Calculated properties

[LDA] CsNaHgTe2 (space group C2/m), point defect Vac_{Hg}^×, 30-site supercell, all Δμ = 0 relative to the elemental phases (remark: doubtful: it includes the strain energy of another functional's geometry): energy of formation = 2.10 eV